First-principles data

When the (001) surface of FePdNi3 (P-1) (10.7 Å film) is calculated with HSE06, the total magnetic moment per atom is 1.26 μ_B/atom. We ran r2SCAN+rVV10 on a (100)-oriented surface of intermetallic Fe5Rh (C2/m, monoclinic) (4.3 Å film) and found that its total magnetic moment per atom is 2.72 μ_B/atom.